Simulation summary

* Ba2Sn2Sb2P [C2/m]: r2SCAN+rVV10 permittivity at 633 nm (ε1) 9.5, permittivity at 633 nm (ε2) 13